Computed values

Formula & Space group & Theory & Remark & ΔE_mix vs. R-3c V2O3 and R-3c Sc2O3 [meV per atom] \\
\hline
Sc3VO6 & R3 & OFR2 & doubtful: it includes the strain energy of another functional's geometry & 40.99 \\